Simulation summary

Q: What does WC give for KNa2Au3C6 (potassium sodium gold carbide) [C2/m] (remark: doubtful: it includes the strain energy of another functional's geometry)?
A: The mixing enthalpy with respect to P4/mmm NaAuC2 and P4/mmm KAuC2 is 14.97 meV atom⁻¹.